Task: estimate the r2SCAN+rVV10 result for Bi5Pt2Ba12 in C2/m.
Answer: D(EF) with spin-orbit interaction 0.20 per eV per atom

Q: What does r²SCAN give for CoFe4B2P in I4/mcm?
A: The smallest principal value of unscreened ħω_p is 3.40 eV, the ħω of the lowest plasmon is 23.59 eV and the width of the hyperbolic frequency range is 0.00 eV.